Computed values

Within GAM, Mg14InBi (P-6m2) is found to have an average DOS within approximately ±0.4 eV of the Fermi level of 0.450 states/eV per atom.
Ti2TaMo6 (C2/m) was studied in r2SCAN+rVV10, where its average DOS within approximately ±0.4 eV of the Fermi level equals 0.805 states/eV per atom.
A neutral carbon interstitial in Sc3Ga (Pm-3m) (32-atom cell) was studied in AM05, where its average DOS within approximately ±0.4 eV of the Fermi level equals 1.199 states/eV per atom.
Within DFT-LDA, Zr5P2S4 (R-3m) is found to have an average DOS within approximately ±0.4 eV of the Fermi level of 0.359 states/eV per atom.
Within DFT (PBEsol), Sc2AlN (P6_3/mmc) is found to have an average DOS within approximately ±0.4 eV of the Fermi level of 0.590 states/eV per atom.
MgCdPt3Si (R3m) was studied in LAK (remark: doubtful: the average over energy may be far from the value at the Fermi level itself, and can even change the other way), where its average DOS within approximately ±0.4 eV of the Fermi level equals 0.241 states/eV per atom.
Within HSE06 hybrid DFT, silicon incorporated on the carbon sublattice (next to 2 W) in YWC2 (Pnma) (1 in 16) is found to have an average DOS within approximately ±0.4 eV of the Fermi level of 0.245 states/eV per atom.
Y2PTe (R3m) was studied in LDA (VWN), where its average DOS within approximately ±0.4 eV of the Fermi level equals 0.438 states/eV per atom.
Within r2SCAN meta-GGA, manganese incorporated on the tungsten sublattice (site 3 of 3) in TaW6 (I4/mmm) (1 in 30) is found to have an average DOS within approximately ±0.4 eV of the Fermi level of 0.406 states/eV per atom, a spin polarization near E_F of 11.02 %, a net magnetic moment of the simulation cell (spin only) of 2.644 μ_B and a largest local spin magnetic moment μ_spin of 3.156 μ_B.
Within HSE06 hybrid DFT, Ti substituting for Ca (11-fold site) in Ca2AuGe2 (C2/m) (1 in 12) is found to have an average DOS within approximately ±0.4 eV of the Fermi level of 0.218 states/eV per atom.
Zr6SiSb2 (P31m) was studied in r2SCAN-L (remark: doubtful: the average over energy may be far from the value at the Fermi level itself, and can even change the other way), where its average DOS within approximately ±0.4 eV of the Fermi level equals 0.609 states/eV per atom.
A neutral indium-site vacancy in Ni6In2C (Fm-3m) (36-atom cell) was studied in r2SCAN meta-GGA, where its average DOS within approximately ±0.4 eV of the Fermi level equals 0.484 states/eV per atom.
Neutral interstitial tantalum in TiHfTaSe6 (P3m1) (36-atom cell) was studied in r2SCAN meta-GGA, where its average DOS within approximately ±0.4 eV of the Fermi level equals 0.409 states/eV per atom.
Antimony incorporated on the titanium sublattice in Ti4O5 (I4/m) (1 in 16) was studied in HISS (remark: doubtful: the cell isn't fully relaxed), where its average DOS within approximately ±0.4 eV of the Fermi level equals 0.090 states/eV per atom.
Within HSE06 hybrid DFT, Ti3AlC2 (P63/mmc) is found to have an average DOS within approximately ±0.4 eV of the Fermi level of 0.232 states/eV per atom.
Within vdW-DF, Hf substituting for Nb (site 2 of 2) in PtTiNb2S8 (P3m1) (1 in 8) is found to have an average DOS within approximately ±0.4 eV of the Fermi level of 0.370 states/eV per atom.